Simulation summary

According to SevenNet-0 (machine-learned potential), the (100) FeCoPt surface in Imm2 (5.3 Å film) has a specific surface energy of 2.11 J/m^2.
At the r²SCAN+rVV10 level, the (110) NaCuC2 surface in P4/mmm (15.8 Å film) (remark: doubtful: it includes the strain energy of another functional's geometry) shows a specific surface energy of 0.31 J/m^2.